Computed values

* YCuS2 in P212121, conduction-band electrons: HSE06+SOC highest power factor over relaxation time (with a coefficient of at least 100 microvolt per K, 600 K) 25 ×10¹⁰ W/(m K² s)
* NaLi3U2S6 in C2/m: r2SCAN volume 20.8 Å³/atom